{"compound": "PbVGe2", "space_group": "R3m", "method": "DFT (PBE)", "remark": "not the ground state", "electronic density of states near the Fermi level (within about 0.2 eV) [states/eV per atom]": 0.740, "average band velocity magnitude at EF [10⁵ m/s]": 3.177, "near-EF spin polarization [%]": 7.90, "largest local magnetic moment (spin contribution) [Bohr magnetons]": 1.986}
{"compound": "Pb2SnNb3O9", "space_group": "P4/mmm", "system": "shear strain of +3% between the [001] and [100] directions", "method": "DFT (PBEsol)", "electronic density of states near the Fermi level (within about 0.4 eV) [states/eV per atom]": 0.345, "E(ε) − E(0) [meV/atom]": 0.198, "shearing stress [GPa]": 0.347}
{"compound": "CoPtAl2", "space_group": "P4/mmm", "system": "+2% biaxial strain parallel to (001), zero out-of-plane strain", "method": "RPBE", "total magnetic moment per atom [μB per atom]": 0.19}
{"compound": "Hf2NiCu", "space_group": "Amm2", "system": "under biaxial strain of -0.8% in the (010) plane", "method": "DFT (PBE)", "calculated band-gap energy [eV]": 0.00}
{"compound": "ferroelectric LiTaO3", "space_group": "R3c", "method": "GW (G0W0@PBEsol)", "calculated direct band gap [eV]": 5.538, "measured": "smallest direct gap = 4.9 eV (298 K)"}
{"compound": "ScBN2", "space_group": "P3m1", "method": "SCAN", "calculated band-gap energy [eV]": 2.62}
{"compound": "Sn2GeSiO8", "space_group": "Cmm2", "method": "rigid-ion Morse (force field)", "remark": "without LO-TO splitting", "highest Γ-point phonon frequency [cm⁻¹]": 943}
{"compound": "HgSiNP", "space_group": "P3m1", "method": "hybrid DFT (HSE06)", "calculated band-gap energy [eV]": 0.77}
{"compound": "AuSn8Sb", "space_group": "C222", "method": "DFT (PBEsol)", "electronic density of states near the Fermi level (within about 0.2 eV) [states/eV per atom]": 0.498}
{"compound": "ordered ScIn0.5Ga0.5O3", "space_group": "R3", "method": "SevenNet-0 (machine-learned potential)", "cell volume per atom [Å^3/atom]": 11.8}
{"compound": "Cu2Se", "space_group": "Pn-3m", "method": "hybrid DFT (HSE06)", "calculated direct band gap [eV]": 2.522, "measured": "Cu2Se (fluorite, Fm-3m): band gap = 1.2 eV (300 K, direct, uncertain)"}
{"compound": "SnSi7", "space_group": "Pmm2", "system": "at 2 GPa", "method": "hybrid DFT (HSE06)", "remark": "doubtful: the step to a band edge, which was taken from another method's bands, may not hold here", "calculated direct band gap [eV]": 0.916}
{"compound": "ordered MoS0.5SeTe0.5", "space_group": "P3m1", "system": "P3m1 chemical order, 4% hetero-pairs", "method": "PET-OMAD-S (machine-learned potential)", "remark": "doubtful: it includes the strain energy of another functional's geometry", "formation energy [eV/atom]": -0.63}
{"compound": "ordered Hf0.5Ti0.5S2", "space_group": "P-4m2", "method": "DFT (PBEsol)", "lattice constant a [Å]": 4.252, "cell parameter along the c axis [Å]": 6.177, "ρ [g cm⁻³]": 5.272, "nearest-neighbor distance averaged over all atoms [Å]": 2.458}
{"compound": "Fe2Co3Ni3", "space_group": "Pmmm", "method": "MEAM (force field)", "cell volume per atom [Å^3/atom]": 11.2}
{"compound": "inverse perovskite lithium barium fluoride", "system": "shear strain of +1.5% between the [110] and [001] directions", "method": "MACE-MPA-0+D3(BJ) (machine-learned potential)", "lowest zone-center optical phonon frequency (negative if imaginary) [cm⁻¹]": 126.0}
{"compound": "WMoIrPt", "space_group": "Pmm2", "method": "SevenNet-0 (machine-learned potential)", "G_VRH [GPa]": 70.55, "aggregate Young's modulus Y (VRH) [GPa]": 196.5, "Poisson's ratio (Voigt–Reuss–Hill average)": 0.393, "longitudinal sound velocity vl (polycrystalline) [km/s]": 4.715, "polycrystalline transverse sound velocity [km/s]": 1.980, "Debye temperature from elastic wave velocities [K]": 268.0}
{"compound": "YCd3", "space_group": "Fm-3m", "method": "DFT (PBEsol)", "bulk modulus B [GPa]": 69}
{"compound": "TiBiO3", "space_group": "Pm-3m", "method": "DFT (r2SCAN)", "calculated band-gap energy [eV]": 0.00}
{"compound": "CoIn2", "space_group": "C2/c", "method": "PET-OMat-S (machine-learned potential)", "formation energy [eV/atom]": 0.01}
{"compound": "ordered Na0.5Li0.5BiO3", "space_group": "R3", "method": "DFT (PBE)", "cell volume per atom [Å^3/atom]": 14.6}
{"compound": "BiSbSeTe2", "system": "isolated sheet", "method": "PW91", "ionization potential (IP) [eV]": 5.27}
{"compound": "HfTiCN", "space_group": "R3m", "system": "on the lattice of HfZrCN", "method": "DFT (r2SCAN)", "electronic density of states near the Fermi level (within about 0.2 eV) [states/eV per atom]": 0.337, "average band velocity magnitude at EF [10⁵ m/s]": 6.004}
{"compound": "rock-salt germanium selenide", "method": "rev-vdW-DF2", "longitudinal sound velocity vl (polycrystalline) [km/s]": 4.607, "polycrystalline transverse sound velocity [km/s]": 2.825, "Debye temperature from elastic wave velocities [K]": 325.8}